Computed values

Ca2MnFe2O8 [#5]
functional: DFT-r2SCAN
magnetic moment: 0.00 μB per atom

Cs3Co2Al4F21 [#20]
functional: r2SCAN+rVV10
density: 4.02 g/cm³
energy above competing phases: 27 meV/atom
cohesive energy: 4.83 eV/atom

Ti2Si3O10 [#43]
functional: DD-r2SCANH
calculated band gap: 6.67 eV

Na3Ni4Co3O14 [R-3], no spin
functional: r2SCAN+rVV10
density: 5.11 g/cm³
cohesive energy: 4.52 eV/atom

Pb2ZnWO6 [#31]
functional: DFT-r2SCAN
density: 9.05 g/cm³
energy above competing phases: 30 meV/atom
cohesive energy: 5.01 eV/atom

SiAs2S4 [#113]
functional: r2SCAN+rVV10
magnetic moment: 0.00 μB per atom

Ag2V3SeS6 [P-62m]
functional: DFT-r2SCAN
remark: the magnetic order is undecided
magnetic moment: 0.00 μB per atom

K3Cr4F12 [#6]
functional: r2SCAN+U
formation energy: -2.92 eV per atom

LaRuBe [P4/nmm]
functional: r2SCAN+rVV10
volume: 18.5 Å³ per atom

L10 NiCu [P4/mmm]
functional: DFT-r2SCAN
largest atomic moment: 0.37 μB
magnetisation: 0.19 T
size of the spin polarisation at Fermi level: 57 %
lead of parallel spins over the best other order: 7 meV per magnetic atom

AgYTe2 [#156]
functional: DFT-HSE06
volume: 32.0 Å³ per atom

Y2H4Te [#164]
functional: r2SCANh
volume: 13.8 Å³ per atom